Calculated properties

compound  space group  functional  result
monoclinic Mg6PdGa3  No. 11  r²SCAN  EFG tensor eigenvalue Vzz for Pd 2.05 ×10²¹ V/m²; η of the EFG at Pd 0.06; size of the Pd NMR quadrupolar coupling CQ 32.8 MHz; maximum palladium nuclear quadrupole resonance (NQR) frequency 9.83 MHz
orthorhombic MnFe5Al4  No. 25  r²SCAN  EFG tensor eigenvalue Vzz for Mn -2.30 ×10²¹ V/m²; η of the EFG at Mn 0.46; size of the Mn NMR quadrupolar coupling CQ 18.3 MHz; maximum manganese nuclear quadrupole resonance (NQR) frequency 5.29 MHz
monoclinic Rb2NpF7  No. 15  r2SCAN+U  EFG tensor eigenvalue Vzz for Rb -2.51 ×10²¹ V/m²; η of the EFG at Rb 0.96; size of the Rb NMR quadrupolar coupling CQ 8.11 MHz; maximum rubidium nuclear quadrupole resonance (NQR) frequency 4.63 MHz
rhombohedral Y2MnRh3  No. 166  r²SCAN  EFG tensor eigenvalue Vzz for Y 2.14 ×10²¹ V/m²; η of the EFG at Y 0.32; EFG tensor eigenvalue Vzz for Mn -4.28 ×10²¹ V/m²; η of the EFG at Mn 0.09; size of the Mn NMR quadrupolar coupling CQ 34.2 MHz; maximum manganese nuclear quadrupole resonance (NQR) frequency 10.2 MHz
NaMgSbCl6  P-31c  r2SCAN+rVV10  EFG tensor eigenvalue Vzz for Cl -8.93 ×10²¹ V/m²; η of the EFG at Cl 0.96; size of the Cl NMR quadrupolar coupling CQ 17.6 MHz; maximum chlorine nuclear quadrupole resonance (NQR) frequency 10.1 MHz
tetragonal MgRhAu2  No. 123  r²SCAN  EFG tensor eigenvalue Vzz for Mg 0.86 ×10²¹ V/m²; η of the EFG at Mg 0.00; size of the Mg NMR quadrupolar coupling CQ 4.16 MHz; maximum magnesium nuclear quadrupole resonance (NQR) frequency 1.25 MHz; EFG tensor eigenvalue Vzz for Rh -1.89 ×10²¹ V/m²; η of the EFG at Rh 0.00
monoclinic Li3Ag3CuF8  No. 12  r2SCAN+U  EFG tensor eigenvalue Vzz for Cu 27.5 ×10²¹ V/m²; η of the EFG at Cu 0.10; size of the Cu NMR quadrupolar coupling CQ 146 MHz; maximum copper nuclear quadrupole resonance (NQR) frequency 73.2 MHz
tetragonal HfZr2TiO  No. 123  r²SCAN  EFG tensor eigenvalue Vzz for Hf 4.43 ×10²¹ V/m²; η of the EFG at Hf 0.00; size of the Hf NMR quadrupolar coupling CQ 361 MHz; maximum hafnium nuclear quadrupole resonance (NQR) frequency 77.3 MHz; EFG tensor eigenvalue Vzz for Zr -1.87 ×10²¹ V/m²; η of the EFG at Zr 0.26